(CH3)2NNH2(a) → N(CH3)2(a) + NH2(a) on fluorine-precovered iridium (111) at 9.7 F nm⁻², 1.03 nm² cell by optB88-vdW//rev-vdW-DF2 (remark: the same calculation in rev-vdW-DF2 missed its lab check on clean surfaces' barriers; the barrier may be too low, as DFT didn't follow the whole path) -> barrier height from the adsorbed reactant to the transition state 0.79 eV, reverse barrier referenced to the products adsorbed separately 1.14 eV, ΔΔE_TS (covered − clean, each vs. gas phase) -1.45 eV
reaction C2H6* → 2 CH3* on Si-terminated hexagonal MoSi2(10-11) by RPBE//rev-vdW-DF2 (remark: only an estimate, as no saddle converged; the reactant is unbound in this method, so this means little) -> barrier height from the adsorbed reactant to the transition state 2.46 eV
decomposition of surface-bound SiH2N(CH3)2 to surface-bound N(CH3)2 and SiH2 on silicon-terminated NiSi2(111) by RPBE//rev-vdW-DF2 -> barrier height from the adsorbed reactant to the transition state 0.30 eV
elementary step *Al(CH3CH(CH2)CH3)I → *Al(CH3CH(CH2)CH3) + *I on the Al termination of Al3Ti(110) by RPBE//rev-vdW-DF2 -> barrier height from the adsorbed reactant to the transition state 0.10 eV
formation of cyclo[CH(Si)CHCHCHCH]* and H* from cyclo[CH(SiH)CHCHCHCH]* on the Si termination of PtSi(011) (lattice constants b < a < c) by RPBE//rev-vdW-DF2 -> barrier height from the adsorbed reactant to the transition state 0.47 eV
reaction cyclo[CCCHCHCHCH]* → CCHCHCHCHC* on Si-terminated C54-TiSi2(111) by RPBE//rev-vdW-DF2 (remark: the surface itself rearranges; a much lower path may exist) -> barrier height from the adsorbed reactant to the transition state 2.38 eV
CHNH(ads) → HCN(ads) + H(ads) on the Ru(10-15) surface by RPBE//rev-vdW-DF2 -> barrier height from the adsorbed reactant to the transition state 1.10 eV
CCHCHCHCO(ads) → CCHCCHCO(ads) + H(ads) on the Co(0001) surface by optB88-vdW//rev-vdW-DF2 (remark: the same calculation in rev-vdW-DF2 missed its lab check) -> barrier height from the adsorbed reactant to the transition state 0.67 eV
Ti(HBr)(NH)Br2* → Ti(NH)Br2* + HBr* on N/Ti-terminated TiN(100) by optB88-vdW//rev-vdW-DF2 (remark: the same calculation in rev-vdW-DF2 missed its lab check; freeing the products takes more than this barrier; a reactant or product has no intact minimum) -> barrier height from the adsorbed reactant to the transition state 0.06 eV
cyclo[CCCCHCH]* → CCHCHCC* on the Al-terminated (100) slab of RuAl by r²SCAN+rVV10//rev-vdW-DF2 (remark: the same calculation in rev-vdW-DF2 missed its lab check) -> barrier height from the adsorbed reactant to the transition state 1.47 eV
the reaction CH3CH2CH2* → CH3CH2CH* + H* on Al-terminated θ-CuAl2(001) by r²SCAN+rVV10//rev-vdW-DF2 (remark: the same calculation in rev-vdW-DF2 missed its lab check) -> barrier height from the adsorbed reactant to the transition state 1.40 eV
cyclo[C(C)CCHCHCH]* → CCHCHCHCC* on Rh(211) by RPBE//rev-vdW-DF2 -> barrier height from the adsorbed reactant to the transition state 0.72 eV
CCCH2CHO* fragmentation step giving CH2CHO* + C2* on an W(110) slab by rev-vdW-DF2 (remark: this method missed its lab check) -> barrier height from the adsorbed reactant to the transition state 0.65 eV
BHF(ads) → BF(ads) + H(ads) on the Mo(110) surface by r²SCAN+rVV10//rev-vdW-DF2 (remark: the same calculation in rev-vdW-DF2 missed its lab check) -> barrier height from the adsorbed reactant to the transition state 0.04 eV
the reaction AlH(CH3)F* → AlH(CH3)* + F* on Al-terminated Al3Ta(110) by rev-vdW-DF2 (remark: this method missed its lab check; the top lies below the separated reactants or products) -> barrier height from the adsorbed reactant to the transition state 0.59 eV, ETS − E(gas-phase reactant) -1.43 eV
SiCl2N(CH3)2(a) → N(CH3)2(a) + SiCl2(a) on the (110) face of CsCl-prototype RuSi terminated by both Ru and Si by r²SCAN+rVV10//rev-vdW-DF2 (remark: the same calculation in rev-vdW-DF2 missed its lab check) -> barrier height from the adsorbed reactant to the transition state 1.16 eV
the reaction Ta(HBr)(NH2)Br2* → Ta(NH2)Br2* + HBr* on N-terminated ε-TaN(10-11) by optB88-vdW//rev-vdW-DF2 (remark: the same calculation in rev-vdW-DF2 missed its lab check; only an estimate, as no saddle converged; the top lies below the separated reactants or products) -> barrier height from the adsorbed reactant to the transition state -0.06 eV
CH3CHCH2(ads) → CH3CCH2(ads) + H(ads) on the Cu(111) surface by RPBE//rev-vdW-DF2 (remark: the reactant is unbound in this method, so this means little) -> barrier height from the adsorbed reactant to the transition state 1.44 eV
reaction W(CH3C(CH2)(CH3)N)((CH3)3CN)(N(CH3)2)2* → W((CH3)3CN)(N(CH3)2)2* + CH3C(CH2)(CH3)N* on Si-terminated tetragonal WSi2(112) by r²SCAN+rVV10//rev-vdW-DF2 (remark: the same calculation in rev-vdW-DF2 missed its lab check) -> barrier height from the adsorbed reactant to the transition state 1.61 eV
the reaction HCHO* → CH2* + O* on Ni/Si-terminated NiSi(010) (axes b < a < c) by rev-vdW-DF2 (remark: this method missed its lab check) -> barrier height from the adsorbed reactant to the transition state 1.33 eV, ETS − E(gas-phase reactant) -1.04 eV
CH3CHCH2* dissociation to CH2CHCH2* + H* on the CoSi(100) surface exposing both Co and Si by r²SCAN+rVV10//rev-vdW-DF2 (remark: the same calculation in rev-vdW-DF2 missed its lab check; the slab's lower magnetic state isn't used) -> barrier height from the adsorbed reactant to the transition state 0.54 eV, ETS − E(gas-phase reactant) -0.93 eV
reaction Rh(C2H4)2(Cp)* → Rh(cyclo[CCHCHCHCH])(C2H4)2* + H* on Si-terminated MnP-type RhSi(011) (axes b < a < c) by r²SCAN+rVV10//rev-vdW-DF2 (remark: the same calculation in rev-vdW-DF2 missed its lab check) -> barrier height from the adsorbed reactant to the transition state 0.63 eV, ETS − E(gas-phase reactant) -0.50 eV
CH3O* dissociation to CH3* + O* on the IrAl(110) surface exposing both Al and Ir by RPBE//rev-vdW-DF2 -> barrier height from the adsorbed reactant to the transition state 1.56 eV
*CH3NC → *CH2NC + *H on Mo5Si3(110) (Si-terminated) by RPBE//rev-vdW-DF2 -> barrier height from the adsorbed reactant to the transition state 0.84 eV